Simulation summary

1. InAlPAs (R3m), +2% biaxial strain in the (0001) plane: PBEsol on HSE06 bands + SOC (remark: doubtful) mobility of holes along the normal to the strained plane at T = 300 K 277.1 cm² V⁻¹ s⁻¹
2. GeSi3C3Sn (Cm), +1% biaxial strain in the (010) plane: PBEsol on HSE06 bands + SOC (remark: doubtful) mobility of holes along the normal to the strained plane at T = 300 K 46.24 cm² V⁻¹ s⁻¹
3. TiPtSi (F-43m), +3% biaxial strain in the (110) plane: PBEsol on HSE06 bands + SOC mobility of holes along the normal to the strained plane at T = 300 K 246.8 cm² V⁻¹ s⁻¹
4. ordered In0.25Ga0.5Al0.25P (P-4m2), +1% biaxial strain in the (001) plane: PBEsol on HSE06 bands + SOC (remark: doubtful) mobility of holes along the normal to the strained plane at T = 300 K 131.7 cm² V⁻¹ s⁻¹